Calculated properties

With B3LYP-D4/C-PCM, we obtain for the first intermediate in the cleavage of the Ge–O bond of the GeO2 cluster model Ge(OGeH3)2(OH)-OGeH3 by HCl in aqueous solution (3 further explicit waters, etchant at 1 mol/L, its parts already together, associative path; at this point: adduct) a length of the Ge–O bond to the leaving group of 1.783 Å, a germanium–chlorine distance in the new bond of 2.357 Å and an angle subtended at the central atom by the added group and the leaving group of 92 deg. With RPBE, we obtain for the Nb monomer at an A step (square microfacet) on Pd(111) (remark: the same calculation in r2SCAN+rVV10 missed its lab check on metal adatoms; the adatom is metastable, as it's lower once it enters or rearranges the surface; the program warned about an electronic state; the slab's magnetism may be an artefact) a ΔE_ads at the bottom of the step, from the free atom (negative for exothermic adsorption) of -6.992 eV. Calculations on SrTiO3 in the perovskite structure with 6 Ba and 6 Zr substituting for Sr and Ti, respectively, per 8 f.u. (one SQS supercell, lattice and ions fully relaxed) with LDA (remark: not checked against measurements) yield a formation energy relative to 0.25 perovskite SrTiO3 + 0.75 perovskite BaZrO3 of 109.3 meV per formula unit. Calculations on an O atom (bonded to 1 In, 1 Ga and 1 Zn; 3.62 Å from the defect) at interstitial H (charge +1; as a hydroxyl; nearest metals Zn at 2.3 Å, Zn at 2.4 Å, Zn at 2.5 Å, Ga at 2.6 Å and In at 2.9 Å) in amorphous InGaZnO4 generated with a cooling rate of 3 K/ps with r2SCAN (remark: not checked against measurements; a learned potential made the glass; includes a lasting rearrangement of the glass; without the cell's charged background, about 0.2 eV higher per unit of positive charge; with the core hole its sign may differ) yield a ΔEB(O 1s, initial state) with respect to the pristine-film O average of 0.03 eV and an initial-state O 1s core-level shift (CLS) from the same atom's binding energy in the pristine structure of -0.02 eV. Calculations on transition state 2 for Hf-N bond breaking by aqueous HCl in the oxidized Hf-nitride surface model cluster HfF3-NHHf(OH)3 (3 further explicit waters, etchant at 1 mol/L, its parts already together, a path on which the metal first binds the new group; at this point: Hf-N breaks) with B3LYP-D4/C-PCM yield a length of the Hf–N bond to the leaving group of 3.470 Å and an imaginary-mode frequency νi (magnitude) of 70 cm^-1. Calculations on a substitutional Te dopant (TeGe) in diamond-cubic Ge (neutral charge state) with PBEsol (partly with r2SCAN force constants) + T-matrix and Boltzmann transport (remark: the same calculation in r2SCAN missed its lab check; from a small supercell, whose images affect the defect strongly; the host's gap nearly or wholly closes in this functional; the force constants are rough) yield a critical defect concentration for a 10% drop in κL at 300 K of 1.6e+19 cm⁻³ and a critical defect concentration for a 50% drop in κL at 300 K of 2.8e+20 cm⁻³. With r2SCAN+rVV10, we obtain for a C atom (in C10H14InO4; bonded to O and 2 C; one of 4 alike) of the adsorbed product of the step O-H* + In(acac)3 → O-In(acac)2* + Hacac on ZnO(0001) (wurtzite, hydroxylated, 5.6 bridging OH/nm²) (adsorbed at an areal density of 0.92/nm²) (remark: the slab has an unscreened polarization field; the product may have lower forms) a C-O bond distance of 1.27 Å, a smallest bond length d(C–C) of 1.41 Å, a maximum C–C bond length of 1.50 Å and a height relative to the topmost heavy atom of the surface before adsorption of 2.5 Å. With RPBE on r2SCAN geometries, we obtain for vacancy-mediated migration of Cu in ZrSi2 (Cmcm, orthorhombic) (on Si's site, paired with a Si vacancy, axes c < a < b, rich limits from the pure elements or spontaneous vacancy formation, competing phases ignored) (remark: the same calculation in r2SCAN missed its lab check; diffusion in real samples may be far faster) an activation energy of diffusion with equilibrium vacancies, Zr-rich of 1.30 eV and an activation energy of diffusion with equilibrium vacancies, Si-rich of 2.13 eV. Calculations on the aqueous equilibrium [TeO(OH)2(H2O)] + C2H5NO2 ⇌ [TeO(C2H5NO2)(OH)2] + H2O (ligand, in any protonation state: glycinate) with DLPNO-CCSD(T)/CBS//B3LYP-D4 plus ωB97M-V/SMD solvation with no outer waters (remark: not checked against measurements, and ωB97M-V/SMD's mean absolute error on binding constants is 9.3 log units) yield a decimal logarithm of the equilibrium constant K at 25 °C of 1.7. With r2SCAN, we obtain for O diffusion along the Σ19 (331)[1-10] symmetric tilt grain boundary in fcc Cu (remark: this method missed its lab check) an energy of O in the substitutional position above its ground-state configuration there of 0.43 eV and a relative energy of interstitial O, referenced to the most stable O state there of 0.00 eV. With HSE06, we obtain for interstitial H near the HfO2/GaAs(001) interface, the GaAs being Ga-terminated (0.1 Å into the amorphous HfO2 from interface 2, the lower cation-terminated (001) face of GaAs against HfO2, bonded to 1 O at charge +1, bonded to 1 Ga + 1 Hf at charge -1) (remark: one site in one model; a metastable level; the H stays a proton, with its electrons on the stack's own atoms; this method missed its lab check; includes rebonding) a vertical CTL from q = 0 to q = -1 with respect to the GaAs VBM of 1.56 eV, an E(q = -1, geometry of q = 0) − E(q = -1, relaxed geometry) of 0.98 eV and a mass-weighted displacement ΔQ between charge states 0 and -1 of 14.1 amu^½ Å. Calculations on an O atom (bonded to 1 In and 2 Ga; 3.29 Å from the defect) at interstitial H (charge -1; as H on metal; nearest metals Ga at 1.7 Å, In at 2.2 Å, Ga at 2.8 Å, Zn at 2.9 Å and In at 3.0 Å) in amorphous In-Ga-Zn-O (In:Ga:Zn = 2:3:1) with HSE06 on r2SCAN geometries (remark: such values missed their lab check; a learned potential made the glass; usually not the lowest form at this charge; includes a lasting rearrangement of the glass) yield a nuclear quadrupole coupling constant C_Q of ¹⁷O of 5.10 MHz. Calculations on Be substituting for Ga neighboring Be substituting for Ga (BeGa–BeGa) in β-Ga2O3 (C2/m, monoclinic) (charge -1, spin 1/2, on the Ga site with 4 O at a mean 1.84 Å and the Ga site with 4 O at a mean 1.84 Å, about Cs symmetry, nucleus: Ga with 6 O at 1.94 to 2.06 Å, 3.22 Å from the atom with the most spin) with r2SCAN on HSE06 geometries (remark: the isotropic part lacks core polarization; in a test radical the isotropic part was over 25% off the all-electron value) yield a ⁶⁹Ga isotropic hyperfine coupling of -2.82 MHz and a ⁶⁹Ga anisotropic hyperfine parameter b (A∥ = a + 2b) of 0.57 MHz. Calculations on an ordered monolayer of the phosphonic acid C7H9O3P (R-PO(OH)2 → RPO3H* + ½ H2, R = benzyl) on bare Pt(111) (3.75 molecules per nm², 1 per cell) with rev-vdW-DF2 (remark: includes a rearrangement of the surface) yield an average number of bonds to the surface of 2 per molecule and a mean bond length between adsorbate O and surface Pt of 2.23 Å. With DD-PBE0 on HSE06 geometries, we obtain for Y substituting for Hf neighboring Y substituting for Hf (YHf–YHf) in zircon-type HfSiO4 (charge 0, spin 1, about C2h symmetry, nucleus: Si with 4 O at 1.59 to 1.68 Å, 1.68 Å from the atom with the most spin, mean of 2 alike) an integrated spin magnetization in the atom's Voronoi volume of -0.013 electrons. Calculations on an O atom (bonded to 2 Ga and 1 Zn; 2.49 Å from the defect) at interstitial H (charge -1; as a hydroxyl; nearest metals Ga at 2.3 Å, Zn at 2.4 Å, Ga at 2.6 Å, Ga at 3.1 Å and Zn at 3.2 Å) in amorphous GaZnO_x (Ga/Zn = 5/1) with HSE06 on r2SCAN geometries (remark: such values missed their lab check; a learned potential made the glass; metals trap two of the electrons) yield a nuclear quadrupole coupling constant C_Q of ¹⁷O of -2.39 MHz. With r2SCAN, we obtain for Hf on Ge's site next to N on O's site in alpha-quartz GeO2 (P3121) (in its lowest form at each charge) (remark: the pair may not be bound; the supercell may bias an open shell's anisotropy; not checked against measurements) a lowest eigenvalue of the elastic dipole tensor in charge state 0 (positive for lattice expansion) of 1.6 eV, an intermediate eigenvalue of the elastic dipole tensor in charge state 0 (positive for lattice expansion) of 3.5 eV and a maximum eigenvalue of the elastic dipole tensor Pij for q = 0 (positive = expansive) of 7.6 eV. Calculations on Ga segregant at the coincidence interface between Cu(111) and β-Si3N4(0001) (1 solute per 0.50 nm², 9:1 surface unit cell match, twist angle 0°, Si3N4 strain -0.3% and -0.3%) with RPBE (remark: not checked against measurements; an idealized interface, with no sites tried inside the Si3N4) yield a solute segregation energy to the lowest-energy site from a substitutional site in bulk Cu (negative if bound) of -0.17 eV. With ωB97X-D3(BJ), we obtain for the ligand redistribution SiH3I(g) + BH3(g) → SiH4(g) + BH2I(g) a ΔS_rxn at 298 K and 1 bar of -0.4 J/(mol K) and a zero-point energy correction to the reaction enthalpy of -0.4 kJ/mol. With LDA on r2SCAN+rVV10 geometries, we obtain for an MFM capacitor at V = 0 (film: Pca21 HfO2 (001), both electrodes: W (110)) (8 cation planes thick, bcc W strained to fit the film, abrupt single-domain model, polarization counted from cubic fluorite, with 1/2 H added for each outermost cation at its top interface, polarized toward the top interface) (remark: not checked against measurements; includes any change in the interface's reconstruction) a H incorporation energy at the interface vs. the stoichiometric interface and H2 at 0 K (uncorrected) of -0.85 eV per H added. Calculations on a V_O complex with 2 N replacing 2 neighboring O, near the a-HfO2/a-In2O3 interface (d_int = 2.4 Å (in a-In2O3, from interface #1)) with HSE06 (remark: one site in one model; a lower structure may be missing; the defect moves or rebonds away from this site; an unsure charge correction; not checked against measurements) yield a passivation reaction energy (negative if exothermic) exchanging atoms with N2 molecules and O2 molecules, Fermi level at mid-gap of amorphous In2O3 of 3.78 eV. With harmonic transition-state theory on r2SCAN+rVV10//rev-vdW-DF2, we obtain for CH3CH2OH(a) → CH3CH2O(a) + H(a) on the Mo(110) surface with a preadsorbed oxygen density of 10.7 atoms/nm² (slab cell with a surface area of 1.12 nm²) (remark: the same calculation in rev-vdW-DF2 missed its lab check on clean surfaces' barriers; the layer has a lower arrangement that the search missed) a log10 of the forward rate constant in s⁻¹ at 200 °C of 6.5, a log10 of the forward rate constant in s⁻¹ at 300 °C of 7.6 and a log10 of the forward rate constant in s⁻¹ at 400 °C of 8.4. Calculations on the etch step *NiI + *I → NiI2(g) (the Ni is an adatom, and takes I from the terrace) on Ni(111) with 1.2 I/nm² on the terrace (0.83 nm² slab cell) with transition-state theory on RPBE//r2SCAN+rVV10 (remark: not checked against measurements; the products lie above the transition state) yield a log10(k/s⁻¹) for barrier crossing at 25 °C of 10.5, a log10(k/s⁻¹) for barrier crossing at 250 °C of 11.3 and a log10(k/s⁻¹) for barrier crossing at 600 °C of 11.8. With r2SCAN ΔSCF, we obtain for Re substituting for Mo neighboring C substituting for S (ReMo–CS) in 2H-MoS2 (2H polytype, at the measured lattice, charge -1, atom: Mo with 1 C at 2.05 Å and 5 S at 2.41 to 2.42 Å, 2.1 Å from the defect) (remark: such values missed their lab check, which had only other elements) a Mo 3d core-electron binding energy shift (ΔCEBE) relative to the pristine lattice of -0.57 eV, an initial-state Mo 3d binding-energy shift with respect to the pristine crystal of -0.61 eV and a final-state contribution to the Mo 3d core-level shift relative to the perfect crystal of 0.04 eV. With B3LYP-D4/C-PCM, we obtain for the fourth transition state in the aqueous cleavage of the Ge-Ge bond of Ge(OH)2F-GeH3 (a cluster model of germanium) by F⁻ (3 further explicit waters, etchant at 1 mol/L, associative path; at this point: 2 H transfers) a Ge(central)–Ge(leaving) bond length of 6.063 Å and an imaginary-mode frequency νi (magnitude) of 423 cm^-1. With HISS, we obtain for Sc on Si's site next to a vacancy of Si in 4H-SiC (P63mc) (on the hexagonal site of Si and the quasi-cubic site of Si, net spin 3 μB at charge -2 and 2 μB at charge -3) (remark: the same atoms are lower as another defect; the spin is unsure; the pair isn't bound at some charges; such values missed their lab check) a lattice relaxation energy in charge state -2, starting from the relaxed structure of charge state -3 of 0.47 eV, a Huang-Rhys parameter for charge state -2, from the relaxed geometry of charge state -3 of 12, an accepting-mode phonon energy ħΩ for charge state -2, along the -2/-3 configuration coordinate of 33 meV, a lattice relaxation energy in charge state -3, starting from the relaxed structure of charge state -2 of 0.49 eV, a Huang-Rhys parameter for charge state -3, from the relaxed geometry of charge state -2 of 12 and an accepting-mode phonon energy ħΩ for charge state -3, along the -2/-3 configuration coordinate of 35 meV. Calculations on [Pt(C10H12N2O8)]2− in water (square planar, singlet, ligand bound by 2 amine N and 2 carboxyl O; ligand, in any protonation state: ethylenediaminetetraacetate) with B3LYP-D4/C-PCM with 12 explicit outer waters yield a ⟨r(Pt–N_amine)⟩ of 2.041 Å, a dav(Pt–O_carboxyl) of 2.061 Å, a total number of HBs donated to the outer solvating waters of 0.00 and a number of hydrogen bonds donated to the solute by outer-shell water molecules of 10. Calculations on bond scission in Ni(CO)4* to give Ni(CO)3* and CO* on Si-terminated NiSi2(111) with a pre-existing Cl adlayer of 7.8 atoms per nm² (slab cell with a surface area of 1.15 nm²) with rev-vdW-DF2 (remark: this method missed its lab check on clean surfaces' barriers; no saddle was found on the path) yield an E_max(proposed path) − E(adsorbed reactant) of 1.29 eV, a highest energy on the proposed pathway, relative to the vapor-phase reactant of 1.01 eV and a change in energy of the proposed path's highest point on going from the clean to the covered surface, both measured from the gas of 0.94 eV. Calculations on a Ga atom (bonded to 4 O; 3.39 Å from the defect) at an O vacancy (charge +2; the missing O was bonded to 1 In and 2 Ga; nearest metals Ga at 2.6 Å, In at 2.6 Å, Ga at 2.8 Å, Ga at 3.0 Å and Ga at 3.2 Å) in amorphous In-Ga-Zn-O (In:Ga:Zn = 1:4:1) with HSE06 on r2SCAN geometries (remark: such values missed their lab check; a learned potential made the glass) yield a ⁷¹Ga quadrupolar coupling constant C_Q of 16.4 MHz. With PBEsol, we obtain for Mg/Hf co-substituted wurtzite AlN with cation-site fractions of 8.33% Mg and 8.33% Hf ((0001) film biaxially strained by +1%, one Al40Mg4Hf4N48 SQS, P reversal in 48 f.u., lowest path found, path unconstrained) (remark: not checked against measurements) an activation barrier for ferroelectric switching of 74.2 meV per formula unit. With PBEsol ΔSCF on r2SCAN+rVV10 geometries, we obtain for a surface Al atom (bonded to 4 O, and to N of the adsorbate; 1.7 Å below the adsorbate-free surface's top heavy atom) beside intact adsorbed Zr(NEtMe)4 on amorphous Al2O3 with 7.2 OH groups/nm² (adsorbed at an areal density of 0.45/nm²) (remark: its lab check passed, but had no case like this; one small patch, and a learned potential made the glass; the surface is metastable, as it has a lower form; its calibration, in a metal, may not carry over; at best metastable, as a reacted form is lower; a bond of the surface opens) an Al 2p3/2 core ionization energy (relative to the vacuum level of the surface with no adsorbate, calibrated using one experimental peak) of 79.25 eV. With rev-vdW-DF2, we obtain for CH3OH(ads) → CH3O(ads) + H(ads) on C54-TiSi2(131) (Si/Ti termination, a < b < c) (remark: this method missed its lab check) an Ea from the adsorbed reactant of 0.45 eV and a transition-state level on the energy profile, with the gas-phase reactant as zero of -0.87 eV.